Within rev-vdW-DF2, CHCHCHCHCCH2C adsorbed on Ir(100) is found to have a shortest C-Ir distance (adsorbate C, surface Ir) of 1.93 angstrom, a shortest H-Ir distance (adsorbate H, surface Ir) of 1.75 angstrom, a maximum C–C bond distance in the adsorbate of 1.53 angstrom and an intra-adsorbate C–H bond length of 1.26 angstrom.